Simulation summary

Compound & Space group & Case & Theory & Remark & Result \\
\hline
Be1 S2 Zn1 & I$\bar{4}$2d & at 300 K & r2SCAN meta-GGA & - & frequency at 50% cumulative lattice thermal conductivity for 100 nm grains 80 cm^-1; frequency at 90% cumulative lattice thermal conductivity for 100 nm grains 227 cm^-1 \\
rutile PtO$_{2}$ & - & - & r2SCAN+SOC & The undoped crystal's own electrons and holes change the coefficient by 10 μV/K or more up to 10²¹ per cm³ at 300 K, up to 10²¹ at 600 K and up to 10²¹ at 900 K, and the second set's often at heavier doping and lower temperature too. Those values, of which some even have their sign reversed, hang on the overlap, and on giving electrons and holes the same relaxation time. r2SCAN can close a real gap. HSE06 gives these bands a gap of 0.74 eV & thermoelectric power of the undoped crystal parallel to the a axis at 300 K -21 μV/K; thermoelectric power of the undoped crystal parallel to the a axis at 600 K -36 μV/K; thermoelectric power of the undoped crystal parallel to the a axis at 900 K -50 μV/K; thermoelectric power of the undoped crystal parallel to the c axis at 300 K -50 μV/K; thermoelectric power of the undoped crystal parallel to the c axis at 600 K -64 μV/K; thermoelectric power of the undoped crystal parallel to the c axis at 900 K -66 μV/K \\